- C6H3Cl2OTl (space group P21/c): r2SCAN+rVV10 bulk over shear modulus 2.57, longitudinal sound speed 2.51 km/s, transverse sound speed 1.27 km/s, mean sound speed 1.43 km/s, Debye temperature 176 K, minimum lattice thermal conductivity 0.48 W/(m K)
- SnGa5Mg6 (space group Immm): DFT-r2SCAN (remark: metallic, and in good metals electrons carry most of the heat) bulk over shear modulus 2.29, longitudinal sound speed 4.38 km/s, transverse sound speed 2.30 km/s, mean sound speed 2.57 km/s, Debye temperature 286 K, minimum lattice thermal conductivity 0.69 W/(m K)